Formula; Space group; Case; Method; Average DOS within approximately ±0.2 eV of the Fermi level [states/eV per atom]
orthorhombic NiAl2(0 0 1) slab; Immm, no. 71; 8.0 Å film; LDA; 0.505